- HfNi2Si2 (I4/mmm), (100) surface, 3.7 Å film: PBEsol average distance from each atom to its closest neighbor 2.313 Å, z_max − z_min of the slab's atomic positions 2.383 Å, shortest interatomic contact 2.220 Å
- gallium aluminum oxide GaAlO3 (#161), (11-20) slab, film thickness 4.9 Å: LDA average distance from each atom to its closest neighbor 1.821 Å, z_max − z_min of the slab's atomic positions 4.201 Å, shortest interatomic contact 1.743 Å